Pbam Ru5Si3(010) on R-3m Sr2NI(0001) by r2SCAN+rVV10 with HSE06 band edges (remark: this method failed a lab check: a barrier's change between two metals on one substrate) => electron Schottky barrier 1.09 eV, hole Schottky barrier 1.71 eV
carbon impurity on the Si site at the C49 TiSi2(010)/Si(001) interface, 1.69×10¹⁴/cm² by DFT-HSE06 (remark: another sort of site lies lower; a lone dopant may differ; an idealized interface; the same calculation in r2SCAN failed its lab check) => electron Schottky barrier height 0.58 eV, Schottky barrier height for holes 0.57 eV
cubic PbS(100) grown on rhombohedral RbLaSe2(10-11) by r2SCAN+rVV10 => work of interfacial separation 0.43 J m-2, shortest distance across the interface 2.83 Å, interfacial dipole energy 0.66 eV
AlB2-type ThNi2(0001) grown on apatite Ca5P3O12F(11-20) by r2SCAN+rVV10 (remark: this method failed a lab check: work of separation) => work of interfacial separation 0.82 J m-2
SrF2(111) (fluorite type)/Ag(001) interface by r2SCAN+rVV10 (remark: this method failed a lab check: a work of adhesion's change between two substrates) => work of separation (WoS) 0.43 J m-2, Wad (capped at 2γ_metal) 0.43 J m-2, θc 132 °
rhombohedral InSe(0001)/orthorhombic CrSBr(001) heterojunction by r2SCAN+rVV10 with HSE06 band edges => valence band offset Ev(InSe) − Ev(CrSBr) 1.16 eV, conduction band offset Ec(InSe) − Ec(CrSBr) 0.55 eV
rhombohedral RbErS2(0001)/pyrochlore-type La2Zr2O7(110) heterojunction by r2SCAN+rVV10 with HSE06 band edges (remark: 4f levels left out) => valence band offset Ev(RbErS2) − Ev(La2Zr2O7) 2.23 eV, conduction band offset Ec(RbErS2) − Ec(La2Zr2O7) -0.16 eV
amorphous Si0.8Ti0.2O1.22N0.52 in contact with 4H-SiC by dielectric-dependent PBE0 (remark: a learned potential made the glass) => theoretical insulator band gap 5.438 eV
F-43m CdSe(110) on I41/amd ScVO4(100) by r2SCAN+rVV10 => work of interfacial separation 0.58 J m-2, shortest distance across the interface 2.37 Å, interfacial dipole energy -0.07 eV
P4/mbm Hf3Ge2(110) on Fm-3m CaF2(111) by r2SCAN+rVV10 => shortest distance across the interface 2.14 Å, interfacial dipole energy 2.05 eV
I4/mmm HfH2(101) on Fm-3m SrSe(100) by r2SCAN+rVV10 (remark: this method failed a lab check: work of separation) => work of interfacial separation 0.65 J m-2
Cu(001) on CoSi(110) (FeSi structure) by r2SCAN+rVV10 => work of separation (WoS) 3.18 J m-2, Wad (capped at 2γ_metal) 3.18 J m-2, θc 55 °, interface spacing 1.47 Å
Bi2O3(−101) (bismite type)/Ti(0001) interface by r2SCAN+rVV10 with HSE06 band edges (remark: the interface didn't stay intact) => electron Schottky barrier 1.06 eV
amorphous Ti0.7Al0.3O1.35N0.34 in contact with GaN by dielectric-dependent PBE0 (remark: a learned potential made the glass) => theoretical insulator band gap 3.797 eV
TaN-terminated TaN(11−21) (ε-TaN structure)/TiN(001) interface by r2SCAN+rVV10 => work of separation (WoS) 2.59 J m-2, Wad (capped at 2γ_metal) 2.59 J m-2, θc 63 °, interface spacing 2.17 Å
Cmcm VB(010) on Fd-3m Ti2C(100) by r2SCAN+rVV10 => work of interfacial separation 6.23 J m-2, shortest distance across the interface 1.99 Å, ΔΦ (VB relative to Ti2C) -0.10 eV